Simulation summary

C14H12O8S4 in P-1, +1% uniaxial strain along [001] by DD-r2SCANH -> calculated energy gap 2.77 eV
cobalt palladium zirconium silicide (CoPdZrSi2) in F222 by GGA-PBEsol -> calculated energy gap 0.00 eV